crystal; space group; case; theory; remark; result
amorphous multicomponent oxide with In, Ga and Zn cations in a mole ratio of 3:1:1; -; "O atom (bonded to 1 In, 1 Ga and 1 Zn; 2.53 Å from the defect) at interstitial H (charge -1; as H on metal; nearest metals In at 1.9 Å, In at 1.9 Å, Ga at 3.2 Å, Ga at 3.3 Å and Ga at 3.3 Å)"; HSE06 on r²SCAN geometries; "such values missed their lab check; a learned potential made the glass; usually not the lowest form at this charge"; C_Q(¹⁷O) 4.82 MHz
wurtzite AlN; P6_3mc; Si_Al–Ti_Al, charge 0, spin 1, about C1 symmetry, nucleus: Al with 4 N at 1.83 to 1.90 Å, 3.16 Å from the atom with the most spin; HSE06; the isotropic part lacks core polarization; "isotropic component of the aluminum-27 hyperfine interaction 11.1 MHz; ²⁷Al anisotropic hyperfine constant b (A∥ = a + 2b) 0.83 MHz"